DFT results

According to PET-OMat-S (machine-learned potential), Bi2OTe2 in Cmc21, No. 36 (remark: without LO-TO splitting) has a highest optical phonon frequency at Γ of 459 cm⁻¹.

At the PET-OMat-S (machine-learned potential) level, PbSn in R-3m (remark: without LO-TO splitting) shows a highest optical phonon frequency at Γ of 155 cm⁻¹.

At the r²SCAN+D3(BJ) level, TiMoS2Te2 in P3m1 (+4.5% shear strain between [11-20] and [0001]) (remark: without LO-TO splitting) shows a highest optical phonon frequency at Γ of 403 cm⁻¹.

According to PET-OMAD-S (machine-learned potential), Zr2CaSrN4 in P4mm, No. 99 (remark: without LO-TO splitting) has a highest optical phonon frequency at Γ of 725 cm⁻¹.